[SCAN+rVV10] IrMg2O4 in P2/m: density of states N(E) averaged over approximately EF ± 0.2 eV = 0.196 states/eV per atom, spin polarization near EF = -70.13 %, maximum local spin moment = 0.554 Bohr magnetons
[MVS] AgCoLa2 in R-3m: density of states N(E) averaged over approximately EF ± 0.2 eV = 0.484 states/eV per atom
[BLYP] Au2SbSe in R-3m: density of states N(E) averaged over approximately EF ± 0.2 eV = 0.434 states/eV per atom, average band velocity magnitude at EF = 8.126 10⁵ m/s
[rSCAN] simple hexagonal Si in P6/mmm: density of states N(E) averaged over approximately EF ± 0.2 eV = 0.346 states/eV per atom, average band velocity magnitude at EF = 15.17 10⁵ m/s
[AM05+SOC] BiTh in R-3m: density of states N(E) averaged over approximately EF ± 0.2 eV = 1.088 states/eV per atom, average band velocity magnitude at EF = 5.184 10⁵ m/s
[r²SCAN] CrNi7 in P4/mmm: density of states N(E) averaged over approximately EF ± 0.2 eV = 1.399 states/eV per atom, spin polarization near EF = -22.16 %
[BEEF-vdW] TiHf2Se6 in C2/m, -0.5% uniaxial strain parallel to [010]: density of states N(E) averaged over approximately EF ± 0.2 eV = 0.105 states/eV per atom
[LDA] Zr3W3Ir2 in Pmm2: density of states N(E) averaged over approximately EF ± 0.2 eV = 0.704 states/eV per atom
[N12] vanadium sesquioxide (V2O3) in C2/m: density of states N(E) averaged over approximately EF ± 0.2 eV = 0.694 states/eV per atom
[rev-vdW-DF2] SnNS3 in R-3, -3.6% uniaxial strain parallel to [11-20]: density of states N(E) averaged over approximately EF ± 0.2 eV = 0.244 states/eV per atom, E_strained − E_unstrained = 1.643 meV atom⁻¹, uniaxial tensile stress (negative in compression) = -0.790 GPa
[r²SCAN] CuSr2O2ClI in I4mm: density of states N(E) averaged over approximately EF ± 0.2 eV = 0.126 states/eV per atom
[r²SCAN] Ag5RhMo2 in Amm2: density of states N(E) averaged over approximately EF ± 0.2 eV = 0.923 states/eV per atom
[GGA-PBEsol] Zr2AuAg in Pmma: density of states N(E) averaged over approximately EF ± 0.2 eV = 0.548 states/eV per atom
[HSE] D022 NbAl3 in I4/mmm, -2% biaxial strain in the (110) plane: density of states N(E) averaged over approximately EF ± 0.2 eV = 0.113 states/eV per atom, E_strained − E_unstrained = 14.63 meV atom⁻¹, mean in-plane stress (negative in compression) = -7.768 GPa
[HISS] ScGe2 in Cmcm: density of states N(E) averaged over approximately EF ± 0.2 eV = 0.302 states/eV per atom
[LDA] CdGeTe2 in P4/mmm: density of states N(E) averaged over approximately EF ± 0.2 eV = 0.352 states/eV per atom, average band velocity magnitude at EF = 3.825 10⁵ m/s